{"compound": "monoclinic Rh2GeS3", "space_group": "P2_1", "method": "DFT (PBE)", "energy of formation [eV/atom]": -0.5}
{"compound": "cubic CoScH6", "space_group": "F-43m", "method": "DFT (PBEsol)", "energy of formation [eV/atom]": -0.4}
{"compound": "hexagonal Al9Ni2Hf8", "space_group": "P-6m2", "method": "r2SCAN meta-GGA", "energy of formation [eV/atom]": -0.5}
{"compound": "Nd2IrP2", "space_group": "P63/mmc", "method": "r2SCAN meta-GGA", "energy of formation [eV/atom]": -1.4}
{"compound": "monoclinic potassium difluorophosphate", "space_group": "P2_1/m", "method": "DFT (PBE)", "energy of formation [eV/atom]": -2.5}
{"compound": "orthorhombic ordered AuI0.75Cl0.25", "space_group": "Pmm2", "method": "rev-vdW-DF2", "energy of formation [eV/atom]": -0.1}
{"compound": "Cs3SnF5", "space_group": "Cm", "method": "r²SCAN+rVV10", "energy of formation [eV/atom]": -2.8}
{"compound": "tetragonal Ga4Ti2Y", "space_group": "I4/mmm", "method": "r2SCAN meta-GGA", "energy of formation [eV/atom]": -0.6}